{"compound": "HoErO2(CN2)", "space_group": "P3m1", "method": "r²SCAN shifted to the HSE06 gap", "refractive index in the long-wavelength limit": 1.95, "ε∞": 3.79, "optical constant n at 589 nm": 1.98, "birefringence Δn at long wavelengths": 0.329, "optical anisotropy Δn (589 nm)": 0.359, "Abbe number (νd)": 39}
{"compound": "SnRb2Te5", "space_group": "I4/mcm", "method": "r²SCAN+rVV10 shifted to the HSE06 gap", "refractive index in the long-wavelength limit": 3.53, "ε∞": 12.4, "optical constant n at 589 nm": 2.81, "birefringence Δn at long wavelengths": 1.044, "optical anisotropy Δn (589 nm)": 0.642, "E_onset (direct absorption, α = 1/μm) [eV]": 1.29}
{"compound": "NSe2", "space_group": "P1", "method": "r²SCAN+rVV10 shifted to the HSE06 gap", "refractive index in the long-wavelength limit": 2.35, "ε∞": 5.52, "optical constant n at 589 nm": 2.63, "birefringence Δn at long wavelengths": 0.645, "optical anisotropy Δn (589 nm)": 0.955, "E_onset (direct absorption, α = 1/μm) [eV]": 1.80}
{"compound": "LaPuN2I", "space_group": "P21/m", "method": "r²SCAN shifted to the HSE06 gap", "refractive index in the long-wavelength limit": 2.51, "ε∞": 6.28, "optical constant n at 589 nm": 3.02, "birefringence Δn at long wavelengths": 0.330, "optical anisotropy Δn (589 nm)": 0.888, "E_onset (direct absorption, α = 1/μm) [eV]": 1.97}
{"compound": "C10H10CdCl2N2S2", "space_group": "C2/c", "method": "r²SCAN+rVV10 shifted to the HSE06 gap", "refractive index in the long-wavelength limit": 1.89, "ε∞": 3.57, "optical constant n at 589 nm": 1.97, "birefringence Δn at long wavelengths": 0.395, "optical anisotropy Δn (589 nm)": 0.484, "Abbe number (νd)": 13}
{"compound": "HfNp3K3S8", "space_group": "R-3m", "method": "r²SCAN+rVV10 shifted to the HSE06 gap", "refractive index in the long-wavelength limit": 2.52, "ε∞": 6.33, "optical constant n at 589 nm": 2.84, "birefringence Δn at long wavelengths": 0.580, "optical anisotropy Δn (589 nm)": 0.925, "E_onset (direct absorption, α = 1/μm) [eV]": 1.12}
{"compound": "CeNaCsF6", "space_group": "P-31c", "method": "r²SCAN shifted to the HSE06 gap", "refractive index in the long-wavelength limit": 1.43, "ε∞": 2.03, "optical constant n at 589 nm": 1.44, "birefringence Δn at long wavelengths": 0.015, "optical anisotropy Δn (589 nm)": 0.016, "Abbe number (νd)": 48}
{"compound": "SrPd3Hf4O12", "space_group": "Im-3", "method": "r²SCAN shifted to the HSE06 gap", "refractive index in the long-wavelength limit": 2.24, "ε∞": 5.02, "optical constant n at 589 nm": 2.32, "Abbe number (νd)": 17, "E_onset (direct absorption, α = 1/μm) [eV]": 3.06, "calculated onset energy in excess of the band gap Eg [eV]": 0.08}
{"compound": "SrPbCN2Cl2", "space_group": "Cm", "method": "r²SCAN shifted to the HSE06 gap with spin–orbit coupling", "refractive index in the long-wavelength limit": 2.01, "ε∞": 4.04, "optical constant n at 589 nm": 2.09, "birefringence Δn at long wavelengths": 0.340, "optical anisotropy Δn (589 nm)": 0.395, "Abbe number (νd)": 17}
{"compound": "RbPO3", "space_group": "P21/c", "method": "r²SCAN shifted to the HSE06 gap", "refractive index in the long-wavelength limit": 1.54, "ε∞": 2.37, "optical constant n at 589 nm": 1.55, "birefringence Δn at long wavelengths": 0.021, "optical anisotropy Δn (589 nm)": 0.021, "Abbe number (νd)": 82}
{"compound": "LiSrAgGeS4", "space_group": "I-4", "method": "r²SCAN shifted to the HSE06 gap", "refractive index in the long-wavelength limit": 2.27, "ε∞": 5.16, "optical constant n at 589 nm": 2.37, "birefringence Δn at long wavelengths": 0.099, "optical anisotropy Δn (589 nm)": 0.120, "E_onset (direct absorption, α = 1/μm) [eV]": 3.49}
{"compound": "GdSiO4H", "space_group": "P2_1/c", "method": "r²SCAN shifted to the HSE06 gap", "refractive index in the long-wavelength limit": 1.71, "ε∞": 2.93, "optical constant n at 589 nm": 1.73, "birefringence Δn at long wavelengths": 0.049, "optical anisotropy Δn (589 nm)": 0.050, "Abbe number (νd)": 71}